First-principles data

Crystal, Space group, Case, Method, Remark, Result
Cr2MoN3, P-62m, P-62m order with 50% unlike pairs, BLYP, -, calculated band gap 0.00 eV
TiGe₃O₈, "Immm, orthorhombic", -, HSE06 hybrid DFT, -, calculated min. direct gap 3.427 eV
MoWO6, P4mm, "+2.4% biaxial strain in the (110) plane, other dimensions held", HSE06@PBE, "doubtful: the cells may differ in a second way, such as a distortion that only some of them made, so their differences needn't come from the stated change", calculated band gap 1.36 eV
TaBaO₃, "Pm3̄m, cubic", -2% (111) biaxial strain, rev-vdW-DF2, -, "DOS near EF (about ±0.2 eV) 0.226 states/eV per atom; energy relative to the unstrained structure 11.24 meV per atom; average in-plane normal stress (+ tensile, − compressive) -6.667 GPa"